We ran GGA-PBEsol on a silicon atom occupying a nitrogen lattice site (Si_N) in WC-type TaN (remark: not checked against measurements) and found that its relaxation volume is 11.8 Å³, its slope of the formation energy with tensile biaxial strain in the (001) plane is -410 meV/% and its slope of the formation energy with tensile strain under uniaxial stress along [100] is -145 meV/%.
When a free-standing (001) slab of polar orthorhombic (Pca21) HfO2 with 4 cation layers (bulk polarization along c, 1×2 supercell, transfer of 1 O²⁻ per 52 Å² cell to the positive termination from the negative one, polarity assigned as cleaved) is calculated with r2SCAN+rVV10 (remark: not checked against measurements; the film left that phase as it relaxed, and what it became depends on the search; the k-mesh can miss a band edge), the ionisation energy (polarization's positive face) is 7.41 eV, the ionisation energy (polarization's negative face) is 7.12 eV, the electron affinity (polarization's positive face) is 3.68 eV, the electron affinity (polarization's negative face) is 3.38 eV and the calculated band gap (counting any surface states) is 3.74 eV.
We ran transition-state theory on RPBE with r2SCAN+rVV10's prefactor on a single Cu adatom on Cu(111) with Zr in a quarter of its top layer (remark: not checked against measurements; the added element's arrangement is assumed) and found that its rate per path of hopping in the easiest direction (25 °C) is 8600 s⁻¹, its rate per path of hopping in the easiest direction (100 °C) is 500000 s⁻¹, its rate per path of hopping in the easiest direction (250 °C) is 5.2e+07 s⁻¹ and its rate per path of hopping in the easiest direction (400 °C) is 6.8e+08 s⁻¹.
We ran HSE06 ΔSCF on r2SCAN+rVV10 geometries on a surface O atom (bonded to H and 2 Al, and to Zr of the adsorbate; donating an H bond to O; 0.1 Å above the adsorbate-free surface's top heavy atom; one of 2 alike) beside the adsorbed product of the step O-H* + Zr(NMe2)4 → O-Zr(NMe2)3* + HNMe2 on hydroxyl-terminated α-Al2O3(0001) at a bridging OH coverage of 15.3 nm⁻² (coverage 0.73 × 10¹⁴ cm⁻²) (remark: its lab check passed, but had no case like this; the product may have lower forms) and found that its core-level O 1s binding energy (from the vacuum level of the adsorbate-free surface, calibrated to one measured line) is 535.72 eV and its core-level O 1s binding-energy shift (relative to the substrate's own line) is 1.56 eV.
We ran RPBE on rescaled PBEsol geometries on a free-standing 0.99 nm thick (0001) film of Co (P63/mmc) (5-atomic-layer film with current flowing along [1-100] at 300 K) (remark: not checked against measurements; a lower magnetic state may have been missed) and found that its ballistic conductance per width (Fermi level shifted by -0.2 eV) is 14.4 G₀/nm, its ballistic conductance per width (Fermi level shifted by -0.1 eV) is 15.4 G₀/nm, its ballistic conductance per width (Fermi level shifted by +0.1 eV) is 14.7 G₀/nm and its ballistic conductance per width (Fermi level shifted by +0.2 eV) is 14.9 G₀/nm.
When a Zn atom (neighbours O at 1.91, 1.94, 1.98 and 2.15 Å; H at 1.98 Å; nearest metal Zn at 2.82 Å; 1.98 Å from the defect) at an O vacancy holding two H (charge +1; as two H on metals; the missing O was bonded to 1 In and 3 Zn; nearest metals Zn at 2.0 Å, Zn at 2.1 Å, In at 2.2 Å, Zn at 2.8 Å and Zn at 3.3 Å) in a-InGaZnO (In:Ga:Zn = 3:1:1) is calculated with HSE06 on r2SCAN geometries (remark: a learned potential made the glass; the structure isn't a minimum in HSE06; the isotropic part lacks core polarization; this form is never the stable one in HSE06), the isotropic ⁶⁷Zn hyperfine coupling is -60.6 MHz, the principal ⁶⁷Zn hyperfine value (smallest in size) is -50.8 MHz, the principal ⁶⁷Zn hyperfine value (middle in size) is -58.4 MHz and the principal ⁶⁷Zn hyperfine value (largest in size) is -72.5 MHz.
When the nitrogen–hydrogen complex (N_O–H_i) in baddeleyite (ZrO2) (+2 charge state, on the oxygen site with 3 zirconium neighbors between 2.05 and 2.16 Å) is calculated with r²SCAN, the Bader charge of O (mean over 2 atoms 3.0 Å from the defect's centre) is -1.30 e, the Bader charge of O (one atom 3.1 Å from the defect's centre) is -1.33 e, the Bader charge of Zr (one atom 3.2 Å from the defect's centre) is 2.66 e, the Bader charge of O (one atom 3.2 Å from the defect's centre) is -1.30 e, the Bader charge of Zr (one atom 3.3 Å from the defect's centre) is 2.66 e and the Bader charge of Zr (one atom 3.6 Å from the defect's centre) is 2.66 e.
We ran HSE06 on r2SCAN geometries on the recoil ejection of SiF from the surface of β-Si3N4(0001) with 6.0 F and 6.0 NH per nm² (kick 25° from the outward normal at a random open azimuth to the group SiF as a whole, which has 3 Si-N bonds to the surface and whose Si lies 1.28 Å below the highest atom, 1.50 nm² cell at 0 K) (remark: not checked against measurements) and found that its frozen-atom removal energy (to take neutral SiF far away with every atom frozen) is 13.37 eV.
We ran HSE06 on r2SCAN geometries on a Zn atom (bonded to 4 O; 3.28 Å from the defect) at an O vacancy holding one H (charge -1; as H on metal; the missing O was bonded to 2 In and 1 Ga; nearest metals Ga at 1.6 Å, In at 1.9 Å, In at 2.3 Å, In at 3.2 Å and Zn at 3.3 Å) in a-InGaZnO (In:Ga:Zn = 1:2:1) (remark: such values missed their lab check; a learned potential made the glass; metals trap two of the electrons, and in HSE06 such forms are almost never as stable as charge +1) and found that its quadrupole coupling C_Q of ⁶⁷Zn is -23.4 MHz.
We ran harmonic transition-state theory on optB88-vdW//rev-vdW-DF2 on the reaction Mo(N(CH3)2)2* → Mo(CH3NCH2)(N(CH3)2)* + H* on Mo/N-terminated β-Mo2N(001) (remark: the same calculation in rev-vdW-DF2 missed its lab check on barriers; the barrier may be too low, as DFT didn't follow the whole path) and found that its log10 of the forward rate constant in s⁻¹ (200 °C) is 6.8, its log10 of the forward rate constant in s⁻¹ (300 °C) is 7.9, its log10 of the forward rate constant in s⁻¹ (400 °C) is 8.7 and its log10 of the backward rate constant in s⁻¹ (300 °C, per site at unit coverages) is 4.9.
When a zinc atom occupying a silicon lattice site (Zn_Si) in 3C-SiC (F-43m) (defect charge -2, carrier-phonon scattering not included) is calculated with PBEsol (partly with r2SCAN force constants) + T-matrix and Boltzmann transport (remark: the same calculation in r2SCAN missed its lab check on dopants that give free carriers; the defect's scattering is probably a little low; may not be converged in the phonon mesh), the threshold defect concentration (lowering the lattice thermal conductivity at 300 K by 10%) is 2.9e+18 cm⁻³ and the threshold defect concentration (lowering the lattice thermal conductivity at 300 K by 50%) is 7.6e+19 cm⁻³.
We ran HSE06 on a cobalt interstitial (Co_i) in c-Si (lowest formation energy configuration for each q) (remark: the spin is unsure) and found that its relaxation volume (charge 0) is 5.9 Å³, its slope of the formation energy with tensile biaxial strain in the (001) plane (charge 0) is -45 meV/% and its slope of the formation energy with tensile strain under uniaxial stress along [110] (charge 0) is -21 meV/%.
When the etch reaction MgF2(s) + TMEDA(g) → MgF2(TMEDA)(g) (TMEDA = tetramethylethylenediamine) of crystalline MgF2 (P42/mnm) is calculated with rev-vdW-DF2//r2SCAN+rVV10 (remark: only r2SCAN+rVV10 has a lab check's verdict), the overall reaction energy per atom removed is 1.76 eV.
When the first transition state in the aqueous cleavage of the Si-H bond of SiH3-H by HF2⁻ (3 further explicit waters, etchant at 1 mol/L, associative path; at this point: Si-F forms and 2 H transfers) is calculated with ωB97M-V/SMD//B3LYP-D4, the Si-H Wiberg bond order (bond to the leaving group) is 0.94, the intrinsic atomic orbital charge on the central Si is 0.63 e, the intrinsic atomic orbital charge on the leaving H is -0.18 e and the Si-F Wiberg bond order (forming bond) is 0.14.
We ran RPBE on rescaled r2SCAN geometries on a free-standing 0.62 nm diameter [111] nanowire of zirconium nitride (ZrN) (Fm-3m) (Zr10N10 per period, 20 atoms in total) (remark: this method missed its lab check on elements' work functions; counted from a Fermi level inside its gap) and found that its work function is 3.08 eV.
When the reaction Si-H + CH3OH → Si-OCH3 + H2 of one molecule with one Si-H bond in amorphous hydrogenated silicon nitride (SiN:H) with 20 atomic percent hydrogen (simulation cell Si44N62H26) (at one 1.48 Å bond picked for a low transition state, with the attacked Si bonded to 1 H and 3 N, and the leaving H to 1 Si, in the product) is calculated with r2SCAN+rVV10 (remark: the glass is a bond-switching model), the distance from the attacked Si to the molecule's O is 1.63 Å.